Simulation summary

According to DD-PBE0 on HSE06 geometries, substitutional C on the O site next to substitutional F on the O site (CO–FO) in m-ZrO2 (charge 0, spin 1/2, on the O site with 4 Zr at a mean 2.21 Å and the O site with 3 Zr at a mean 2.09 Å, about C1 symmetry, nucleus: Zr with 6 O at 2.07 to 2.33 Å and 1 C at 2.20 Å, 2.2 Å from the atom with the most spin) (remark: this charge is never the stable one; the isotropic part is numerically unsure by about 3 MHz; the isotropic part lacks core polarization) has a ⁹¹Zr Fermi contact term A_iso of -5.00 MHz.
According to hybrid DFT (HSE06), Cr on Hf's site in HfZrO4 (space group Pc) (polar orthorhombic phase, Hf and Zr in alternate (001) planes, charge 0, spin 1, about C1 symmetry, nucleus: Zr with 7 O at 2.04 to 2.33 Å, 3.34 Å from the atom with the most spin) (remark: hardly checked against measurements for such a metal; the isotropic part is numerically unsure by about 3 MHz; the isotropic part lacks core polarization) has a ⁹¹Zr Fermi contact term A_iso of -4.58 MHz.
At the hybrid DFT (HSE06) level, substitutional Sc on the Hf site next to substitutional Zr on the Hf site (ScHf–ZrHf) in monoclinic HfO2 (space group P2_1/c, monoclinic) (charge +1, spin 1, about C1 symmetry, nucleus: Zr with 7 O at 2.04 to 2.28 Å, part of the defect, 4.53 Å from the atom with the most spin) (remark: the isotropic part is numerically unsure by about 3 MHz; the isotropic part lacks core polarization) shows a ⁹¹Zr Fermi contact term A_iso of 0.98 MHz.
According to DD-PBE0 on HSE06 geometries, F on O's site next to a vacancy of O in ZrSiO4 (space group I41/amd) (charge 0, spin 1/2, about Cs symmetry, nucleus: Zr with 7 O at 2.10 to 2.29 Å, 3.01 Å from the atom with the most spin) (remark: hardly checked against measurements for such a metal; this charge is never the stable one; much of the isotropic part may be the PAW potential's error; the isotropic part is numerically unsure by about 3 MHz; the orbital term is left out, and may be large; the isotropic part lacks core polarization) has a ⁹¹Zr Fermi contact term A_iso of -18.5 MHz.
According to hybrid DFT (HSE06), substitutional Zr on the La site next to the O vacancy (ZrLa–VO) in hexagonal La2O3 (charge 0, spin 1/2, on the O site with 4 La at a mean 2.39 Å, about Cs symmetry, nucleus: Zr with 4 O at 2.06 to 2.24 Å, part of the defect and with the most spin) (remark: hardly checked against measurements for such a metal; this charge is never the stable one; the isotropic part is numerically unsure by about 3 MHz; the isotropic part lacks core polarization) has a ⁹¹Zr Fermi contact term A_iso of 65.8 MHz.
At the hybrid DFT (HSE06) level, substitutional Si on the Al site next to substitutional Zr on the Al site (SiAl–ZrAl) in wurtzite AlN (space group P6_3mc, hexagonal) (charge 0, spin 1, about C1 symmetry, nucleus: Zr with 5 N at 2.12 to 2.67 Å, part of the defect and with the most spin) (remark: hardly checked against measurements for such a metal; much of the isotropic part may be the PAW potential's error; the isotropic part is numerically unsure by about 3 MHz; the orbital term is left out, and may be large; the isotropic part lacks core polarization) shows a ⁹¹Zr Fermi contact term A_iso of 65.9 MHz.